Calculated properties

K₄PdPtS₄ in No. 8 by revPBE0 → volume 25.9 Å³ per atom